DFT results

| crystal | case | method | remark | core-level Al 2p binding-energy shift (relative to the perfect crystal) [eV] | initial-state part of the Al 2p shift (relative to the perfect crystal) [eV] | final-state (screening) part of the Al 2p shift (relative to the perfect crystal) [eV] |
|---|---|---|---|---|---|---|
| α-Al2O3 | P_O, charge -1, atom: Al with 5 O at 1.81 to 2.16 Å and 1 P at 2.09 Å, 2.1 Å from the defect | r²SCAN ΔSCF | such values missed their lab check, which had only other elements | -1.57 | -1.21 | -0.36 |